DFT results

compound & space group & case & functional & remark & result \\
\hline
Gd$_{2}$TaO$_{5}$ & P2$_{1}$/c, monoclinic & - & DFT-r2SCAN & - & volume 12.5 Å³/atom \\
LaVF$_{7}$ & P-1, triclinic & - & r2SCAN+U+rVV10 & the magnetic order is undecided & largest atomic moment 0.77 μB; magnetisation 0.10 T; lead of parallel spins over the best other order 0.0 meV per magnetic atom \\
KNaMoO$_{2}$F$_{4}$ & P4/nmm, tetragonal & - & r2SCAN+rVV10 & - & volume 15.9 Å³/atom \\
MnRhGa & P3m1, trigonal & - & DFT-r2SCAN & - & net moment 1.36 μB/atom \\
CaV$_{2}$O$_{6}$ & C2/m, monoclinic & - & DFT-HSE06 & - & calculated band gap 4.44 eV \\
ScCrO$_{3}$ & Pnma, orthorhombic & - & DFT-r2SCAN & - & largest altermagnetic splitting 0.15 eV; mean altermagnetic splitting 0.018 eV; lead of the best altermagnetic order over the best other 1.3 meV per magnetic atom \\
K2CoO3 & Cmcm & - & DFT-r2SCAN & - & net moment 0.00 μB/atom \\
ordered Ba$_{0.75}$Ca$_{0.25}$O & Amm2, orthorhombic & - & AFQMC on the volume (against r2SCAN) & - & correction by AFQMC to the volume -0.3 % \\
YFeOs & Cmcm, orthorhombic & - & r2SCAN with spin-orbit coupling, self-consistent & - & self-consistent anisotropy constant K in r2SCAN 3.72 MJ/m³; self-consistent anisotropy energy per magnetic atom in r2SCAN 1.211 meV \\
AuScO & P-1, triclinic & - & DFT-r2SCAN & - & net moment 0.00 μB/atom \\
CrHf3N5 & Cmcm & - & DFT-r2SCAN & - & largest atomic moment 2.38 μB; magnetisation 0.00 T; lead of parallel spins over the best other order -87 meV per magnetic atom \\
Ni2Sc2O5 & Pbam & - & r2SCAN+U & the magnetic order is undecided & largest atomic moment 1.69 μB; magnetisation 0.25 T; lead of parallel spins over the best other order -3 meV per magnetic atom \\
Y$_{2}$TiAl & P3, trigonal & - & DFT-r2SCAN & the magnetic order is undecided & largest atomic moment 0.46 μB; magnetisation 0.06 T; size of the spin polarisation at Fermi level 19 % \\
Fe3CrO6 & Ia-3 & (111) surface & r2SCAN+U & - & surface energy 1.13 J/m2 \\
As$_{2}$TeSe$_{2}$ & R-3m, rhombohedral & (01-18) facet & r2SCAN+rVV10 & - & surface energy 0.33 J/m2 \\
ScPtAs & F-43m & - & the RPA on formation and cohesion (on r2SCAN's orbitals) & from grey As & formation energy by the RPA -1.16 eV per atom \\